We ran DFT (r2SCAN) on the Mn<sub>3</sub>CoSi<sub>4</sub> (3-1-21) surface (space group R3, #146) and found that its surface energy γ is 1.8 J m⁻².